Calculated properties

amorphous In-Ga oxide (In:Ga = 1:5), O atom (bonded to 1 In and 2 Ga; 3.99 Å from the defect) at an O vacancy (charge +2; the missing O was bonded to 3 Ga; nearest metals Ga at 1.8 Å, Ga at 1.9 Å, Ga at 3.3 Å, Ga at 3.5 Å and Ga at 3.6 Å); LAK on r2SCAN geometries (remark: such values missed their lab check; a learned potential made the glass; includes a lasting rearrangement of the glass); ¹⁷O quadrupole coupling C_Q (eQV_zz/h): 5.12 MHz
amorphous indium gallium zinc oxide with an atomic ratio of In:Ga:Zn = 1:2:1, O atom (bonded to 1 In, 2 Ga and 1 Zn; 2.70 Å from the defect) at an O vacancy holding two H (charge 0; as two H on metals; the missing O was bonded to 2 In, 1 Ga and 1 Zn; nearest metals Zn at 2.1 Å, In at 2.2 Å, Ga at 2.3 Å, In at 2.4 Å and In at 3.3 Å); HSE06 on r2SCAN geometries (remark: such values missed their lab check; a learned potential made the glass); ¹⁷O quadrupole coupling C_Q (eQV_zz/h): -2.91 MHz